First-principles data

Calculations on tetragonal Pd12Sb3Sn (space group P4/mmm) with r2SCAN yield a principal EFG component Vzz at the Sn site of -0.86 ×10²¹ V/m² and a (Vxx − Vyy)/Vzz at the Sn site of 0.00.
Calculations on monoclinic F7SiY (space group P2_1/c) with r2SCAN yield an electron density-of-states effective mass of 9.9 m_0, a CB effective density of states at 300 K of 7.8e+20 cm⁻³, an energy difference between the first and second conduction bands of 0.00 eV, a hole effective mass of 22 m_0, a valence-band density-of-states effective mass of 19 m_0 and an effective valence band density of states (300 K) of 2.1e+21 cm⁻³.